compound & symmetry & method & E$_{form}$ [eV atom⁻¹] \\
\hline
GaAl$_{3}$As$_{2}$BiSb & Cm & GGA-PBEsol & -0.16 \\